Calculated properties

ZrTiMoN3 in Imm2; LDA (remark: doubtful: it includes the strain energy of another functional's geometry); heat of formation: -1.6 eV per atom